## AcSiI in P-3m1
optB86b-vdW results
formation enthalpy: -1.08 eV atom⁻¹

## (H$_3$O)SiH$_3$F$_2$ in R3
r²SCAN+D3 results
formation enthalpy: -1.08 eV atom⁻¹

## NiTc2O6 in P42/mnm
r²SCAN+U results
formation enthalpy: -1.60 eV atom⁻¹

## K$_3$Mn$_2$O$_8$ in R$\bar{3}$m
DFT-r2SCAN results
formation enthalpy: -1.73 eV atom⁻¹

## (SCl$_3$)(BCl$_4$) in R3m
r²SCAN+rVV10 results
formation enthalpy: -0.70 eV atom⁻¹

## Zn4SeS3 in P-43m
DFT-HSE06 results
formation enthalpy: -0.94 eV atom⁻¹

## Hf$_6$CoGa$_2$ in P$\bar{6}$2m
DFT-PBE results
formation enthalpy: -0.38 eV atom⁻¹

## LiTlMgTe$_2$ in I$\bar{4}$m2
DFT-r2SCAN results
formation enthalpy: -0.86 eV atom⁻¹

## NaCl-type thallium iodide
DFT-PBE results
formation enthalpy: -0.68 eV atom⁻¹
experiment: TlI (Cmcm): formation enthalpy = -124.3 kJ/mol (298 K)

## Cs$_2$PdBr$_6$ (cesium hexabromopalladate(IV)) in Fm$\bar{3}$m
DFT-PBE results
formation enthalpy: -1.03 eV atom⁻¹

## BeTi$_2$O$_2$(AsO$_4$)$_2$ in Fdd2
DFT-r2SCAN results
formation enthalpy: -2.31 eV atom⁻¹

## Li$_5$Tl in F$\bar{4}$3m
DFT-r2SCAN results
formation enthalpy: -0.10 eV atom⁻¹

## KAgFeSe$_2$ in Cccm
DFT-r2SCAN results
formation enthalpy: -0.71 eV atom⁻¹

## Cs$_2$KAg$_2$Cl$_5$ in Immm
DFT-HSE06 results
formation enthalpy: -1.50 eV atom⁻¹

## La5Ge3As in P63/mcm
DFT-r2SCAN results
formation enthalpy: -1.04 eV atom⁻¹

## Ta2WB2 in Cmmm
DFT-PBE results
formation enthalpy: -0.65 eV atom⁻¹

## NaFePdF$_6$ in P312
r²SCAN+U results
formation enthalpy: -2.31 eV atom⁻¹

## Sr$_2$CaO$_3$ in C2/c
DFT-r2SCAN results
formation enthalpy: -3.03 eV atom⁻¹

## Y$_3$Ni$_2$ in Cmmm
DFT-r2SCAN results
formation enthalpy: -0.28 eV atom⁻¹

## Li$_2$GaBO$_4$ in Pc
DFT-r2SCAN results
formation enthalpy: -2.38 eV atom⁻¹

## BaAl$_2$Se$_2$S$_2$ in Fddd
DFT-HSE06 results
formation enthalpy: -1.57 eV atom⁻¹

## CoMnO$_4$ in I4$_1$md
DFT-r2SCAN results
formation enthalpy: -1.53 eV atom⁻¹

## ZrTiFe4 in P-3m1
DFT-r2SCAN results
formation enthalpy: -0.20 eV atom⁻¹

## Fe$_5$Se$_6$ in Pmm2
DFT-r2SCAN results
formation enthalpy: -0.36 eV atom⁻¹

## Hf$_3$Mn$_2$Ir in P$\bar{3}$m1
DFT-r2SCAN results
formation enthalpy: -0.41 eV atom⁻¹

## K$_2$VAs$_2$ in Ibam
DFT-r2SCAN results
formation enthalpy: -0.68 eV atom⁻¹

## Lu2ZrSeS4 in Cm
DFT-r2SCAN results
formation enthalpy: -2.06 eV atom⁻¹

## Zr$_6$RuSn$_2$ in P$\bar{6}$2m
DFT-r2SCAN results
formation enthalpy: -0.51 eV atom⁻¹

## FeNi$_3$ in I4/mmm
DFT-r2SCAN results
formation enthalpy: -0.10 eV atom⁻¹

## Li4Pb in R-3m
DFT-r2SCAN results
formation enthalpy: -0.35 eV atom⁻¹
experiment: Li4Pb (γ): formation enthalpy = -176 kJ/mol

## HfMoTe$_2$S$_2$ in P3m1
DFT-PBEsol results
formation enthalpy: -0.93 eV atom⁻¹

## FeScRu$_2$O$_8$ in P2/c
r²SCAN+U results
formation enthalpy: -1.86 eV atom⁻¹